DFT results

Task: estimate the DFT-r2SCAN result for HfNiPtSi2 [I-4m2].
Answer: softest optical mode frequency at q = 0 (negative if unstable) 47.99 cm-1